Compound & Symmetry & Functional & Result \\
\hline
Ti4MoAl3 & I4/mmm & r2SCAN meta-GGA & bulk modulus B 137 GPa \\
monoclinic RbTl₃(CO₃)Cl₂ & Pm, No. 6 & r²SCAN+rVV10 & bulk modulus B 24 GPa \\
trigonal Li₂Ba₂Ir₂O₉ & P3̄m1, No. 164 & r2SCAN meta-GGA & maximum local moment m_max 0.92 μ_B; saturation magnetisation μ_0M_s 0.00 T; ferromagnetic stabilization energy relative to the lowest competing magnetic order -237 meV per magnetic atom \\
triclinic As₄OS₃·H₂O & P1, No. 1 & r²SCAN+rVV10 & theoretical density 3.31 g/cm3; formation energy with respect to competing phases 46 meV atom⁻¹; cohesive energy per atom 3.43 eV/atom \\